Computed values

* (010)-oriented La5YSb6 surface (space group C2/m, #12), 20.4 Å thick film: DFT (r2SCAN) E_vac − EF 3.6 eV
* (11-20)-oriented LaPdAuAg surface (space group R3m, #160), 9.2 Å thick film: r2SCAN+SOC density of states within about 0.2 eV of the Fermi energy 0.486 states/eV per atom